DFT results

crystal, space group, theory, result
ordered BeSiSb0.5As1.5, "C2, no. 5", PBEsol0, calculated band gap 2.0 eV
ordered In0.5Al1.5NP, "P3m1, no. 156", PET-MAD-S 1.6 (machine-learned potential), formation energy per atom -0.5 eV/atom